* RhIr in R-3m, Va_Ir⁰ defect, 32-atom host supercell: r2SCAN average displacement of first-nearest-neighbor atoms away from the defect site -0.011 Å, largest host-atom relaxation distance 0.021 Å
* TlLaNa2I6 in R3, Va_Na⁰ defect (site 2 of 2), 30-atom host supercell: r2SCAN average displacement of first-nearest-neighbor atoms away from the defect site 0.026 Å, largest host-atom relaxation distance 0.261 Å
* Al3CuNiPt3 in R3, Va_Al⁰ defect, 32-atom host supercell: r2SCAN average displacement of first-nearest-neighbor atoms away from the defect site -0.039 Å, largest host-atom relaxation distance 0.160 Å
* BaLaTe2 in P63/mmc, neutral La vacancy, 32-atom cell: r2SCAN average displacement of first-nearest-neighbor atoms away from the defect site 0.027 Å, largest host-atom relaxation distance 0.057 Å
* SnSi5Ge6 in P2, Va_Si⁰ defect (site 1 of 3), 24-atom host supercell: r2SCAN average displacement of first-nearest-neighbor atoms away from the defect site -0.180 Å, largest host-atom relaxation distance 0.221 Å
* AuCu4Sn in F-43m, neutral Au vacancy, 24-atom cell: r2SCAN average displacement of first-nearest-neighbor atoms away from the defect site -0.029 Å, largest host-atom relaxation distance 0.158 Å
* CoBaKH6 in F-43m, Va_K⁰ defect, 36-atom host supercell: r2SCAN average displacement of first-nearest-neighbor atoms away from the defect site 0.054 Å, largest host-atom relaxation distance 0.073 Å
* Al4Ga2As3Sb3 in Pm, Va_Al⁰ defect (site 3 of 4), 24-atom host supercell: r2SCAN average displacement of first-nearest-neighbor atoms away from the defect site -0.267 Å, largest host-atom relaxation distance 0.289 Å
* AuCu2SiS4 in I-42m, neutral Si vacancy, 32-atom cell: r2SCAN average displacement of first-nearest-neighbor atoms away from the defect site -0.110 Å, largest host-atom relaxation distance 0.463 Å
* SnSi3 in P-4m2, Sn_Si⁰ defect (site 3 of 5), 24-atom host supercell: r2SCAN average displacement of first-nearest-neighbor atoms away from the defect site 0.152 Å, largest host-atom relaxation distance 0.154 Å
* Cu3Fe4DyO12 in Im-3, Va_Fe⁰ defect, 40-atom host supercell: PBEsol average displacement of first-nearest-neighbor atoms away from the defect site 0.107 Å, largest host-atom relaxation distance 0.204 Å
* In4Ag5Au3 in P3m1, Va_Ag⁰ defect (next to 12 Ag), 48-atom host supercell: r2SCAN average displacement of first-nearest-neighbor atoms away from the defect site -0.050 Å, largest host-atom relaxation distance 0.128 Å
* AlCu3Ti4 in P4mm, Va_Ti⁰ defect (site 3 of 4), 32-atom host supercell: r2SCAN average displacement of first-nearest-neighbor atoms away from the defect site -0.036 Å, largest host-atom relaxation distance 0.091 Å
* Al4Cu in I4/mmm, Al_Cu⁰ defect, 25-atom host supercell: r2SCAN average displacement of first-nearest-neighbor atoms away from the defect site 0.039 Å, largest host-atom relaxation distance 0.085 Å
* FeYC in P42/mmc, Va_Y⁰ defect, 24-atom host supercell: r2SCAN average displacement of first-nearest-neighbor atoms away from the defect site 0.050 Å, largest host-atom relaxation distance 0.379 Å
* Zr5HfN6 in P-6m2, Va_N⁰ defect (site 1 of 3), 48-atom host supercell: r2SCAN average displacement of first-nearest-neighbor atoms away from the defect site 0.039 Å, largest host-atom relaxation distance 0.059 Å
* PtSeTe in P3m1, Va_Te⁰ defect, 27-atom host supercell: r2SCAN+rVV10 average displacement of first-nearest-neighbor atoms away from the defect site 0.033 Å, largest host-atom relaxation distance 0.119 Å
* RuFe2Al3 in P4/mmm, neutral Fe-on-Ru antisite, 24-atom cell: r2SCAN average displacement of first-nearest-neighbor atoms away from the defect site 0.050 Å, largest host-atom relaxation distance 0.101 Å
* Al5Ga3P5As3 in Cm, Va_Ga⁰ defect (site 3 of 3), 32-atom host supercell: r2SCAN average displacement of first-nearest-neighbor atoms away from the defect site -0.110 Å, largest host-atom relaxation distance 0.230 Å
* Nb4B2SnS in P-6m2, B_S⁰ defect, 32-atom host supercell: r2SCAN average displacement of first-nearest-neighbor atoms away from the defect site -0.105 Å, largest host-atom relaxation distance 0.108 Å
* Zn2Cd3SSe4 in Cm, Va_Se⁰ defect (next to 3 Cd and 1 Zn), 30-atom host supercell: r2SCAN average displacement of first-nearest-neighbor atoms away from the defect site -0.350 Å, largest host-atom relaxation distance 0.587 Å
* Nb5BGe3 in P63/mcm, Va_Ge⁰ defect, 36-atom host supercell: r2SCAN average displacement of first-nearest-neighbor atoms away from the defect site -0.034 Å, largest host-atom relaxation distance 0.076 Å
* Pd4La2Ge3Si in P-4m2, Va_Pd⁰ defect (site 1 of 3), 30-atom host supercell: r2SCAN average displacement of first-nearest-neighbor atoms away from the defect site -0.015 Å, largest host-atom relaxation distance 0.069 Å
* Fr2NaTlCl6 in Fm-3m, neutral Tl-on-Fr antisite, 40-atom cell: r2SCAN average displacement of first-nearest-neighbor atoms away from the defect site -0.061 Å, largest host-atom relaxation distance 0.062 Å
* ZnC in P-3m1, Va_Zn⁰ defect, 36-atom host supercell: r2SCAN+D3(BJ) average displacement of first-nearest-neighbor atoms away from the defect site -0.058 Å, largest host-atom relaxation distance 0.122 Å
* Ta2NbWS8 in Pmm2, neutral W-on-Ta antisite (site 1 of 2), 24-atom cell: r2SCAN+D3(BJ) average displacement of first-nearest-neighbor atoms away from the defect site -0.031 Å, largest host-atom relaxation distance 0.047 Å
* Zn4Mg3O7 in Imm2, Va_Zn⁰ defect (site 1 of 2), 28-atom host supercell: r2SCAN average displacement of first-nearest-neighbor atoms away from the defect site 0.225 Å, largest host-atom relaxation distance 0.273 Å
* Zn2Rh3Zr in P-3m1, Va_Zn⁰ defect (site 1 of 3), 36-atom host supercell: r2SCAN average displacement of first-nearest-neighbor atoms away from the defect site -0.004 Å, largest host-atom relaxation distance 0.025 Å
* Al3NiY3Ge2 in P31m, Va_Y⁰ defect, 27-atom host supercell: r2SCAN average displacement of first-nearest-neighbor atoms away from the defect site -0.038 Å, largest host-atom relaxation distance 0.090 Å
* In3As2Sb in P63mc, Va_As⁰ defect (site 1 of 2), 36-atom host supercell: r2SCAN average displacement of first-nearest-neighbor atoms away from the defect site -0.393 Å, largest host-atom relaxation distance 1.109 Å
* NiFeCs2C6N6 in Fm-3m, Va_N⁰ defect, 32-atom host supercell: r2SCAN average displacement of first-nearest-neighbor atoms away from the defect site -0.032 Å, largest host-atom relaxation distance 0.246 Å
* NbHfVC3 in P3m1, Va_Hf⁰ defect, 24-atom host supercell: r2SCAN average displacement of first-nearest-neighbor atoms away from the defect site 0.040 Å, largest host-atom relaxation distance 0.162 Å